Calculated properties

BaSrAg2Te2F2 (P4mm), Tm on Ag's site; r2SCAN with HSE06 band edges; unpaired electron count excluding 4f shells at charge +2 0.00; unpaired electron count excluding 4f shells at charge +1 1; unpaired electron count excluding 4f shells at charge 0 0.00; unpaired electron count excluding 4f shells at charge -2 0.00
olivine-type Mg2SiS4, Sm on Mg's site, site 4c at 0.23 0.25 0.49; r2SCAN with HSE06 band edges; unpaired electron count excluding 4f shells at charge +1 0.00; unpaired electron count excluding 4f shells at charge 0 1; unpaired electron count excluding 4f shells at charge -1 0.00
tetragonal Ba1 Dy2 O5 Pd1 (P4/mbm), magnesium substitutional on dysprosium (MgDy); r2SCAN with HSE06 band edges (remark: further charges may be stable); unpaired electron count excluding 4f shells at charge 0 1; unpaired electron count excluding 4f shells at charge -1 0.00
monoclinic O9 Sr3 W2 (C2/c), terbium substitutional on strontium (TbSr), Wyckoff position 4e at (0, 0.24, 0.25); r2SCAN with HSE06 band edges (remark: further charges may be stable); unpaired electron count excluding 4f shells at charge +1 0.00; unpaired electron count excluding 4f shells at charge 0 1
AgTmSe$_{2}$ (P2$_{1}$2$_{1}$2$_{1}$, orthorhombic), Tm on the Ag site; r2SCAN with HSE06 band edges (remark: further charges may be stable); unpaired electron count excluding 4f shells at charge +2 0.00; unpaired electron count excluding 4f shells at charge +1 1
monoclinic Dy₂O₃, calcium substitutional on dysprosium (CaDy), Wyckoff position 4i (0.47, 0, 0.19); r2SCAN with HSE06 band edges; unpaired electron count excluding 4f shells at charge +1 0.00; unpaired electron count excluding 4f shells at charge 0 1; unpaired electron count excluding 4f shells at charge -1 0.00
MgCu$_{2}$SiTe$_{4}$ (I$\bar{4}$2m, tetragonal), Ho atom occupying a Cu lattice site; r2SCAN+rVV10 with HSE06 band edges (remark: further charges may be stable); unpaired electron count excluding 4f shells at charge +2 0.00; unpaired electron count excluding 4f shells at charge +1 1; unpaired electron count excluding 4f shells at charge 0 0.00
orthorhombic Br6 Sr1 Th1 (Pmma), thulium substitutional on thorium (TmTh); r2SCAN+rVV10 with HSE06 band edges (remark: further charges may be stable); unpaired electron count excluding 4f shells at charge 0 1; unpaired electron count excluding 4f shells at charge -1 0.00
tetragonal Ca1 F6 Li1 Tm1 (P4₂nm), calcium antisite on the thulium site (CaTm); r2SCAN with HSE06 band edges (remark: further charges may be stable); unpaired electron count excluding 4f shells at charge 0 1; unpaired electron count excluding 4f shells at charge -1 0.00
monoclinic S5 Se1 Sr6 (C2/m), neodymium substitutional on strontium (NdSr), Wyckoff position 4i (0.25, 0, 0.75); r2SCAN+rVV10 with HSE06 band edges (remark: further charges may be stable); unpaired electron count excluding 4f shells at charge +1 0.00; unpaired electron count excluding 4f shells at charge 0 1
monoclinic Ga2 Ge2 O8 Sr1 (P2₁/c), thulium substitutional on strontium (TmSr); r2SCAN with HSE06 band edges (remark: further charges may be stable); unpaired electron count excluding 4f shells at charge +1 0.00; unpaired electron count excluding 4f shells at charge 0 1
NdSF (P4/nmm), Zr on Nd's site; r2SCAN with HSE06 band edges (remark: further charges may be stable); unpaired electron count excluding 4f shells at charge +1 0.00; unpaired electron count excluding 4f shells at charge 0 1
monoclinic C1 Cl2 N2 Sr2 (C2/m), gadolinium substitutional on strontium (GdSr); r2SCAN with HSE06 band edges (remark: further charges may be stable); unpaired electron count excluding 4f shells at charge +1 0.00; unpaired electron count excluding 4f shells at charge 0 1
ZrSnS3 (Pnma), Tm on Sn's site; r2SCAN+rVV10 with HSE06 band edges (remark: further charges may be stable); unpaired electron count excluding 4f shells at charge +1 0.00; unpaired electron count excluding 4f shells at charge 0 1
rhombohedral K1 P3 Zn4 (R3̄m), samarium substitutional on zinc (SmZn), Wyckoff position 6c at (0, 0, 0.2); r2SCAN with HSE06 band edges; unpaired electron count excluding 4f shells at charge +1 0.00; unpaired electron count excluding 4f shells at charge 0 1
BaSm2PtO5 (No. 127), Sm antisite on the Pt site; r2SCAN with HSE06 band edges; unpaired electron count excluding 4f shells at charge +1 0.00; unpaired electron count excluding 4f shells at charge 0 1; unpaired electron count excluding 4f shells at charge -1 0.00
monoclinic Ag6 O20 Te4 W3 (C2/c), gadolinium substitutional on silver (GdAg), crystallographic site 8f, atomic coordinates (0.11, 0.15, 0.7); r2SCAN with HSE06 band edges; unpaired electron count excluding 4f shells at charge +2 0.00; unpaired electron count excluding 4f shells at charge +1 1
AgCsO (I4/mmm), Sm incorporated on the Ag sublattice; r2SCAN+rVV10 with HSE06 band edges (remark: further charges may be stable); unpaired electron count excluding 4f shells at charge +2 0.00; unpaired electron count excluding 4f shells at charge +1 1; unpaired electron count excluding 4f shells at charge 0 0.00
diamond (C), Er at a substitutional site; r2SCAN with HSE06 band edges; unpaired electron count excluding 4f shells at charge +2 1; unpaired electron count excluding 4f shells at charge +1 0.00; unpaired electron count excluding 4f shells at charge 0 1; unpaired electron count excluding 4f shells at charge -1 0.00
beta-RbNdMo₂O₈, neodymium antisite on the rubidium site (NdRb); r2SCAN with HSE06 band edges; unpaired electron count excluding 4f shells at charge +2 0.00; unpaired electron count excluding 4f shells at charge +1 1
PbB$_{4}$O$_{7}$ (Pmn2$_{1}$), Pb-site Nd; r2SCAN with HSE06 band edges (remark: further charges may be stable); unpaired electron count excluding 4f shells at charge +1 0.00; unpaired electron count excluding 4f shells at charge 0 1
Sm2Ti2O5S2 (I4/mmm), Tm on Sm's site; r2SCAN with HSE06 band edges; unpaired electron count excluding 4f shells at charge +1 1; unpaired electron count excluding 4f shells at charge 0 0.00
Er2MgSe4 (Fd-3m), Ca on Er's site; r2SCAN+rVV10 with HSE06 band edges (remark: further charges may be stable); unpaired electron count excluding 4f shells at charge 0 1; unpaired electron count excluding 4f shells at charge -1 0.00
monoclinic F13 Hf2 Na5 (C2/m), praseodymium substitutional on sodium (PrNa), 2a position with (x, y, z) = (0, 0, 0); r2SCAN with HSE06 band edges; unpaired electron count excluding 4f shells at charge +2 0.00; unpaired electron count excluding 4f shells at charge +1 1; unpaired electron count excluding 4f shells at charge 0 0.00; unpaired electron count excluding 4f shells at charge -1 1
rhombohedral Al3 B4 Ho1 O12 (R32), aluminum antisite on the holmium site (AlHo); r2SCAN with HSE06 band edges; unpaired electron count excluding 4f shells at charge 0 0.00; unpaired electron count excluding 4f shells at charge -1 1; unpaired electron count excluding 4f shells at charge -2 0.00
Tb3CuSiSe7 (P63), Zr on Tb's site; r2SCAN with HSE06 band edges; unpaired electron count excluding 4f shells at charge +1 0.00; unpaired electron count excluding 4f shells at charge 0 1; unpaired electron count excluding 4f shells at charge -1 2
monoclinic Ca9 Cd1 O10 (C2/m), dysprosium substitutional on calcium (DyCa), 4h site at (0, 0.3, 0.5); r2SCAN with HSE06 band edges (remark: further charges may be stable); unpaired electron count excluding 4f shells at charge +1 0.00; unpaired electron count excluding 4f shells at charge 0 1
Ba2NdSbO6 (R-3), Mg on Nd's site; r2SCAN with HSE06 band edges; unpaired electron count excluding 4f shells at charge +1 0.00; unpaired electron count excluding 4f shells at charge 0 1; unpaired electron count excluding 4f shells at charge -1 0.00
Cs2NaErCl6 (Fm-3m), Er vacancy; r2SCAN+rVV10 with HSE06 band edges (remark: further charges may be stable); unpaired electron count excluding 4f shells at charge +3 0.00; unpaired electron count excluding 4f shells at charge +1 0.00; unpaired electron count excluding 4f shells at charge -2 1; unpaired electron count excluding 4f shells at charge -3 0.00
hexagonal B1 O3 Sb1 Sr3 (P6₃/mmc), terbium substitutional on strontium (TbSr), 2b position, fractional coordinates 0, 0, 0.25; r2SCAN with HSE06 band edges (remark: further charges may be stable); unpaired electron count excluding 4f shells at charge +1 0.00; unpaired electron count excluding 4f shells at charge 0 1
YGaS3 (Ama2), Pm on Y's site; r2SCAN+rVV10 with HSE06 band edges; unpaired electron count excluding 4f shells at charge +1 1; unpaired electron count excluding 4f shells at charge 0 0.00
orthorhombic Ge1 Mg2 Se4 (Pnma), praseodymium substitutional on magnesium (PrMg), Wyckoff position 4c at (0.23, 0.25, 0.5); r2SCAN with HSE06 band edges; unpaired electron count excluding 4f shells at charge +1 0.00; unpaired electron count excluding 4f shells at charge 0 1; unpaired electron count excluding 4f shells at charge -1 0.00